HCO adsorbed on the Ru(10-15) surface with 1.8 preadsorbed Cp ligands per nm² (1.69 nm² cell) was studied in rev-vdW-DF2 (remark: this method missed its lab check on clean surfaces; the clean surface's cell may differ in width), where its coverage-induced change in adsorption energy from the clean surface (positive if weaker) equals 0.07 eV. A surface Ta atom (bonded to H and 10 Ta, and to N of the adsorbate; 0.1 Å above the adsorbate-free surface's top heavy atom) beside reacted SiMe2(NMe2)2 (split into C4H12NSi (on Ta), C2H5N (on Ta) and H (on Ta)) on bare Ta(110) (coverage 0.81 per nm²) was studied in r2SCAN ΔSCF on r2SCAN+rVV10 geometries (remark: its lab check passed, but had no case like this; other products may be lower), where its Ta 4f7/2 core-level binding energy (CLBE, Fermi-level reference, aligned to one measured peak) equals 22.23 eV, its tantalum 4f7/2 core-electron binding energy shift (ΔCEBE) from the same level in the substrate equals 0.66 eV, its Ta 4f7/2 CLS in the initial-state approximation, relative to the substrate peak equals 0.70 eV and its core-hole screening contribution to the Ta 4f7/2 BE shift relative to the substrate signal equals -0.04 eV. Within PBEsol on rescaled r2SCAN geometries, a free-standing [010] NW (diameter 0.81 nm) of Ni2Si (dinickel silicide) [Pnma, no. 62] (18 atoms per repeat, as Ni12Si6, 300 K, current along the wire) (remark: not checked against measurements; partly reconstructed from the ideal cut) is found to have a conductance in the ballistic limit of 4.50 G₀, a Sharvin conductance per unit area of 0.673 ×10¹⁵ S/m², a ballistic conductance per unit area normalised by its bulk value of 1.02 and a σ/σ_bulk (same constant τ) of 0.892. Within DFT-HSE06, an Ir-on-Ti substitution in tetragonal lead titanium oxide is found to have a nearest-neighbour Ir–O distance, charge state -1 of 2.02 Å, a displacement of Ir from the lattice site in charge state -1 of 0.38 Å, a nearest-neighbour Ir–O distance, charge state -3 of 2.01 Å and a displacement of Ir from the lattice site in charge state -3 of 0.29 Å. Within DD-PBE0 on HSE06 geometries, Mg on Al's site next to Zr on Al's site in α-Al2O3 [R-3c] (charge +1, spin 1/2, about C1 symmetry, nucleus: Mg with 6 O at 1.89 to 2.37 Å, part of the defect, 2.37 Å from the atom with the most spin) is found to have a ²⁵Mg nuclear quadrupole coupling constant of 11.0 MHz and a spin density integrated over the atom's Voronoi cell of 0.005 electrons. The etch reaction SrF2(s) + 2 iPrOH(g) → Sr(OiPr)2(g) + 2 HF(g) of bulk solid SrF2 [Fm-3m] was studied in ωB97M-V//r2SCAN+rVV10 (remark: only r2SCAN+rVV10 has a lab check's verdict), where its total reaction energy per atom removed equals 6.01 eV. Within PW6B95-D3(BJ)//ωB97X-D3(BJ), the gas-phase protolysis In(CH3)(OH)2 + H2O → In(OH)3 + CH4 is found to have a heat of reaction ΔH at 298 K of -31.7 kJ mol⁻¹. A Zn atom (bonded to 4 O; 2.96 Å from the defect) at interstitial H (charge +1; as a hydroxyl; nearest metals Zn at 2.4 Å, In at 2.6 Å, In at 2.7 Å, Zn at 2.9 Å and Zn at 3.0 Å) in amorphous 1:1:2 indium-gallium-zinc oxide was studied in HSE06 on r2SCAN geometries (remark: such values missed their lab check; a learned potential made the glass), where its electric quadrupole interaction constant C_Q(⁶⁷Zn) equals 41.1 MHz. gaseous RuH3 (name: ruthenium trihydride) was studied in G0W0@ωB97X-D3(BJ)//ωB97X-D3(BJ) (remark: not checked against measurements), where its binding energy of occupied level 1 counted down from the HOMO, degenerate levels counted once equals 8.9 eV, its binding energy of occupied level 2 counted down from the HOMO, degenerate levels counted once equals 9.4 eV, its binding energy of occupied level 3 counted down from the HOMO, degenerate levels counted once equals 9.9 eV, its binding energy of occupied level 4 counted down from the HOMO, degenerate levels counted once equals 11.2 eV, its binding energy of occupied level 5 counted down from the HOMO, degenerate levels counted once equals 11.4 eV and its binding energy of occupied level 6 counted down from the HOMO, degenerate levels counted once equals 11.9 eV. The etch step (*N)2(*NH)SiF + HF(g) → (*N)2SiF2···*NH2 (HF adding across the Si-N back bond (to *NH); biaxially strained by -2%) on β-Si3N4(0001) (NH2: 6.0 nm⁻², NH: 6.0 nm⁻²) (1.44 nm² cell) was studied in HSE06-D3(BJ)//r2SCAN+rVV10 (remark: r2SCAN+rVV10 missed its lab check on barriers; a lower path may exist), where its intrinsic activation barrier (referenced to the adsorbed reactants) equals 1.57 eV. The etch step (*O)3SiCl + HCl(g) + H2O(g) → (*O)2SiCl2 + *OH + H2O(g) (HCl breaking the Si-O back bond, with H2O as the proton's relay) on hydroxylated α-cristobalite SiO2(101) (4.9 OH/nm², single silanols) (1.63 nm² cell) was studied in RPBE//r2SCAN+rVV10 (remark: not checked against measurements; a proton is already shared or passed in the adsorbed state), where its simultaneous adsorption energy of both reactant molecules (below zero when bound) equals -0.44 eV. Within LC-ωPBE-D3(BJ)/SMD//B3LYP-D4, the HF-assisted Si-O hydrolysis step in aqueous etching of SiO2 (modeled by the Si(OSiH3)3-OH cluster) (3 further explicit waters, etchant at 1 mol/L, associative path) (remark: this method missed its lab check) is found to have a free energy of the pre-reaction complex with respect to the isolated reactants at 25 °C of 22.6 kJ mol⁻¹, a ΔG‡(TS1) relative to separated reactants (Si–O formation + 3 H transfers, 25 °C) of 82.9 kJ mol⁻¹, a relative Gibbs energy of the intermediate adduct (25 °C, separated reactants taken as zero) of 65.3 kJ mol⁻¹, a ΔG of TS2 vs. separated reactants (Si–O cleavage, 25 °C) of 70.4 kJ mol⁻¹ and a ΔG of the product complex vs. separated reactants (25 °C) of 29.6 kJ mol⁻¹. Within transition-state theory on r2SCAN+rVV10 with PBEsol's prefactor, a single Bi adatom at a close-packed step of Rh(100) (remark: this method missed its lab check on barriers; the program warned about an electronic state; the slab's magnetism may be an artefact) is found to have a step-down hop rate per path at 25 °C of 8.3e-11 s⁻¹, a step-down hop rate per path at 100 °C of 2.6e-06 s⁻¹, a step-down hop rate per path at 250 °C of 0.34 s⁻¹ and a step-down hop rate per path at 400 °C of 230 s⁻¹. An Y-on-Cd substitution in zinc-blende cadmium(II) telluride [F-43m, no. 216] was studied in r2SCAN+rVV10 with HSE06 band edges (remark: this method missed its lab check), where its highest stable defect charge state equals 1 e and its lower limit of the stable charge states equals 0.00 e. Sc substituting for Si at the C-core basal-plane 30° Shockley partial in SiC (carborundum) [P6_3mc, no. 186] (4H polytype, Burgers vector 1/3⟨1-100⟩, line along ⟨11-20⟩, glide plane (0001), core structure: glide set, with its core atoms paired along the line, one defect per 12.3 Å of line) was studied in DFT-r2SCAN (remark: not checked against measurements), where its 0/-1 charge-state transition energy at the dislocation core, referenced to the bulk valence band edge equals 0.81 eV and its charge transition level ε(0/-1) in the bulk, relative to the VBM equals 0.23 eV. Within r2SCAN ΔSCF on r2SCAN+rVV10 geometries, a C atom (bonded to 2 H, C and Al; C-C 1.54 Å, C-Al 2.00 Å) of intact adsorbed AlEt3 on bare monoclinic ZrO2(-111) (coverage 0.75 per nm²) (remark: its lab check passed, but had no case like this) is found to have a C 1s core ionization energy (relative to the vacuum level of the surface with no adsorbate, calibrated using one experimental peak) of 288.44 eV. Within optB86b-vdW on r2SCAN geometries, a Cd-on-Mo substitution in MoSi2 (moly disilicide) [I4/mmm, no. 139] (rich limits set by the pure elements or spontaneous vacancies, ignoring other compounds) (remark: not checked against measurements; may not be converged with the cell's size) is found to have a Cd impurity formation energy in the Mo-rich limit, referenced to bulk Cd of 4.72 eV and a Cd impurity formation energy in the Si-rich limit, referenced to bulk Cd of 3.34 eV. adsorbed CH3NCCH2 → adsorbed CH2CNCH2 + adsorbed H on η2-CuAl(001) with Al/Cu termination, lattice axes labelled so that b < c < a was studied in rev-vdW-DF2 (remark: the barrier may be too low, as DFT didn't follow the whole path), where its breaking C-H bond distance at the TS equals 2.09 Å, its magnitude of the TS imaginary frequency with the slab atoms held fixed equals 372 cm-1, its net QTAIM charge on the adsorbate in the transition state equals -1.91 e and its zero-point energy contribution to the forward activation barrier equals -0.18 eV. the gas-phase protonolysis TS for MoCl2I3 + HI → MoClI4 + HCl (doublet path) was studied in ωB97X-D3(BJ), where its distance between the Mo and Cl atoms of the bond being broken equals 2.50 Å, its Mayer bond order for the Mo-Cl bond being cleaved equals 0.71, its distance between the H and I atoms of the bond being broken equals 1.79 Å, its Mayer bond order for the H-I bond being cleaved equals 0.59, its bond-forming Mo···I distance equals 2.93 Å and its forming-bond Mo-I Mayer BO equals 0.61. Within DFT-r2SCAN, an O atom (bonded to 2 Ga and 1 Zn; 3.71 Å from the defect) at interstitial H (charge +1; as a hydroxyl; nearest metals Zn at 2.3 Å, Zn at 2.4 Å, Zn at 2.8 Å, Zn at 2.9 Å and In at 2.9 Å) in amorphous In-Ga-Zn oxide (In:Ga:Zn = 1:3:6) (remark: such values missed their lab check; a learned potential made the glass) is found to have a ¹⁷O quadrupolar coupling constant C_Q of 5.85 MHz and an EFG asymmetry parameter η of 0.54. the gas-phase reaction HfCp2Cl2 + Si(OSiH3)3 → HfCp2Cl + SiCl(OSiH3)3 (second reactant: a molecular model of an E′ centre, which is a threefold Si with an unpaired electron; surface modeled: silica) was studied in PW6B95-D3(BJ)//ωB97X-D3(BJ) (remark: not checked against measurements; strong spin-orbit coupling is left out), where its heat of reaction ΔH at 298 K equals -39.4 kJ mol⁻¹. Within ωB97M-V/SMD//B3LYP-D4 with 12 explicit outer waters, [MoO2(C2HO4)2(C2O4)]²⁻(aq) (octahedral, singlet, ligand bound by 4 carboxyl O, protonated at carboxyl O ×2; ligand, in any protonation state: oxalate) is found to have a total IAO charge on the outer water molecules of -0.36 e. The recoil ejection of Mo from the surface of clean Mo(110) surface after addition of 10.7 H/nm² (kick along the outward normal to the Mo atom, which has 10 Mo-Mo and 3 Mo-H bonds to the surface and lies 1.06 Å below the highest atom, 0.84 nm² cell at 0 K) was studied in DFT-r2SCAN, where its mean length of its Mo-Mo bonds to the surface before the kick equals 2.88 Å, its mean molybdenum-hydrogen bond length to the surface before the kick equals 1.96 Å, its net Bader charge of the kicked molybdenum atom prior to recoil equals 0.35 e, its avg. Bader charge (bonded H neighbors, pre-kick) equals -0.42 e and its avg. Bader charge (bonded Mo neighbors, pre-kick) equals 0.16 e. Within HISS, the nitrogen vacancy with an added hydrogen atom near the interface of Al2O3 deposited on GaN(0001) (6.2 Å into the GaN from interface 2, the N face, (000-1), of GaN against Al2O3) (remark: one site in one model; not checked against measurements) is found to have an E_b(H) at constant q = +1 (vs. free H atom, E_b > 0 means bound) of 1.29 eV, an E_b(H) at constant q = 0 (vs. free H atom, E_b > 0 means bound) of 2.41 eV and a H binding energy E_b (free-atom reference, positive if bound, E_F at the GaN CBM) of 1.96 eV.